{"compound": "non-crystalline In–Ga–Zn oxide with [In]:[Ga]:[Zn] = 2:3:1", "system": "O atom (neighbours Ga at 1.94 Å (which has 5 O), In at 2.14 Å (6 O), Zn at 2.14 Å (4 O), In at 2.17 Å (6 O); 4.0 Å from the defect) at an O vacancy holding one H (charge +1; as H on metal; the missing O was bonded to 2 Ga and 1 Zn; nearest metals Ga at 1.7 Å, Ga at 1.7 Å, Zn at 2.6 Å, Ga at 3.5 Å and Zn at 3.5 Å)", "method": "HSE06 on r2SCAN geometries", "remark": "such values missed their lab check; a learned potential made the glass; includes a lasting rearrangement of the glass", "¹⁷O C_Q [MHz]": -1.93, "electric field gradient asymmetry parameter": 0.71}
{"compound": "amorphous Ga-Zn oxide (Ga:Zn = 1:1)", "system": "O atom (bonded to 2 Ga and 2 Zn; 3.24 Å from the defect) at an O vacancy holding two H (charge +2; as one H on metal and a hydroxyl; the missing O was bonded to 2 Ga and 1 Zn; nearest metals Ga at 1.8 Å, Zn at 2.2 Å, Ga at 2.9 Å, Zn at 3.1 Å and Ga at 3.2 Å)", "method": "HSE06 on r2SCAN geometries", "remark": "such values missed their lab check; a learned potential made the glass; the sign means little, as η is near 1", "¹⁷O C_Q [MHz]": 4.06}
{"compound": "non-crystalline Ga-Zn oxide of metal composition Ga:Zn = 1:5", "system": "O atom (bonded to 2 Ga and 1 Zn; 3.98 Å from the defect) at interstitial H (charge -1; as H on metal; nearest metals Zn at 1.7 Å, Zn at 1.8 Å, Zn at 2.9 Å, Zn at 3.0 Å and Ga at 3.1 Å)", "method": "LAK on r2SCAN geometries", "remark": "such values missed their lab check; a learned potential made the glass; usually not the lowest form at this charge", "¹⁷O C_Q [MHz]": 4.92}
{"compound": "amorphous In-Ga oxide (In:Ga = 1:5)", "system": "O atom (bonded to 2 In and 1 Ga; 3.97 Å from the defect) at an O vacancy holding two H (charge 0; as two H on metals; the missing O was bonded to 3 Ga; nearest metals Ga at 2.0 Å, Ga at 2.1 Å, Ga at 2.5 Å, Ga at 3.4 Å and In at 3.5 Å)", "method": "HSE06 on r2SCAN geometries", "remark": "such values missed their lab check; a learned potential made the glass", "¹⁷O C_Q [MHz]": 4.61}
{"compound": "amorphous In-Ga oxide (In:Ga = 2:1)", "system": "O atom (bonded to 3 In at 2.08 to 2.19 Å), defect-free, quenched sample 8", "method": "r2SCAN with semicore states", "remark": "such values missed their lab check; a learned potential made the glass", "¹⁷O C_Q [MHz]": 2.50}
{"compound": "non-crystalline In-Zn oxide of metal composition In:Zn = 5:1", "system": "O atom (bonded to 3 In; 2.28 Å from the defect) at an O vacancy (charge +2; the missing O was bonded to 3 In; nearest metals In at 1.9 Å, In at 2.1 Å, In at 3.0 Å, In at 3.6 Å and In at 3.7 Å)", "method": "LAK on r2SCAN geometries", "remark": "such values missed their lab check; a learned potential made the glass; includes a lasting rearrangement of the glass", "¹⁷O C_Q [MHz]": 5.13}
{"compound": "non-crystalline In-Zn oxide of metal composition In:Zn = 1:2", "system": "O atom (bonded to 3 In at 2.07 to 2.19 Å), undefected host, quenched structure no. 6", "method": "LAK on r2SCAN geometries", "remark": "such values missed their lab check; a learned potential made the glass", "¹⁷O C_Q [MHz]": 4.24}
{"compound": "non-crystalline In–Ga–Zn oxide with [In]:[Ga]:[Zn] = 2:1:1", "system": "O atom (bonded to 3 In and 1 Zn at 2.11 to 2.20 Å), undefected host, quenched structure no. 8", "method": "LAK on r2SCAN geometries", "remark": "such values missed their lab check; a learned potential made the glass", "¹⁷O C_Q [MHz]": -0.90}